rVV10 run on Pu1 Rh2 Si2 (I4/mmm) (remark: not the ground state) finished: magnetic moment = 1.1 μ_B/atom
LDA run on Br2 Cd1, ultrathin sheet, uniaxially strained in-plane by +2%, normal to a shortest lattice vector, remaining dimensions unchanged (remark: without LO-TO splitting) finished: highest-frequency Γ mode without LO–TO splitting = 184 cm⁻¹
r2SCAN+rVV10 run on C4 Cl4 S3 (P1̄), under biaxial strain of -0.75% in the (001) plane finished: strain energy per atom = 0.211 meV per atom, average in-plane stress (σxx + σyy)/2 (tensile > 0) = -0.215 GPa
PBEsol run on Sc1 Zr5 (Cm), at p = 1 GPa (remark: doubtful: the average over energy may be far from the value at the Fermi level itself, and can even change the other way) finished: mean density of states in a window of roughly ±0.2 eV centred on EF = 0.767 states/eV per atom